Simulation summary

Q: What does MACE-MPA-0 (machine-learned potential) give for Ga₃InAs₃P (space group R3m, #160)?
A: The E_form is -0.3 eV per atom.

Task: estimate the PBEsol result for wurtzite-stannite Cu₂MgSiSe₄ (-1% axial strain in the [010] direction).
Answer: effective mass of electrons 0.12 mₑ

Task: estimate the MACE-MPA-0 (machine-learned potential) result for Pd₄Hf₃Si₄ (space group Immm, #71).
Answer: volume 16 Å³/atom

Q: What does WC give for Ni (space group R3̄m, #166)?
A: The magnetic moment is 0.7 μ_B/atom.
Experiment gives Ni (fcc, Fm-3m) a saturation moment per atom of 0.61 μB.

Task: estimate the PBEsol result for BeSnPb₂Te₄ (space group C2/m, #12).
Answer: volume 29 Å³/atom

Q: What does PBEsol give for Ni₆Pt₄YLa (space group Immm, #71) (in the ferromagnetic phase)?
A: The DOS within ~0.4 eV of EF is 1.040 states/eV per atom, the spin polarization near the Fermi level is -15.35 % and the largest atomic spin magnetic moment is 0.280 μB.

Task: estimate the PBEsol result for Co2GaGe (space group Fm-3m) (on the lattice of Co2AlGe).
Answer: elastic stiffness constant C12 170.8 GPa, elastic stiffness constant C44 70.48 GPa, largest atomic spin magnetic moment 0.601 μB, polycrystalline Poisson's ratio ν (Hill average) 0.357, isotropic aggregate VP 5.648 km s⁻¹ and speed of sound (shear waves, polycrystal) 2.663 km s⁻¹

Q: What does PBEsol give for Co7Al (space group Fm-3m) (+2.25% biaxial strain in the (001) plane)?
A: The theoretical density is 8.495 g/cm3, the mean nearest-neighbor separation is 2.456 Å, the shortest Al nearest-neighbour distance is 2.456 Å, the d_max from Al to its first coordination shell is 2.521 Å and the εzz (z normal to the (001) plane) is -3.059 %.